Computed values

According to r²SCAN molecular dynamics, the recoil ejection of HfCl from the surface of aminated monoclinic HfO2(001), with 3.8 bridging NH2 and 3.8 bridging OH per nm², then modified (added HCl: 1.9 per nm²) (kick along the outward normal to the group HfCl as a whole with ligands that it shared with its neighbours, which has 6 Hf-O and 1 Cl-Hf bonds to the surface and whose Hf lies 3.18 Å below the highest atom, 1.06 nm² cell at 0 K, one trajectory after a recoil of 25.11 eV, the departing fragment being the kicked atoms with any ligands that hung on them, less any that have broken away) (remark: may be off, as the trajectory didn't conserve energy well) has a fragment magnetic moment from atomic-sphere integration, t = 104.8 fs of 0.00 Bohr magnetons, a fragment magnetic moment from atomic-sphere integration, t = 133.3 fs of 0.00 Bohr magnetons, a fragment magnetic moment from atomic-sphere integration, t = 167.43 fs of 0.00 Bohr magnetons, a fragment magnetic moment from atomic-sphere integration, t = 204.72 fs of 0.00 Bohr magnetons, a fragment magnetic moment from atomic-sphere integration, t = 255.43 fs of 0.00 Bohr magnetons and a fragment magnetic moment from atomic-sphere integration, t = 309.36 fs of 0.00 Bohr magnetons.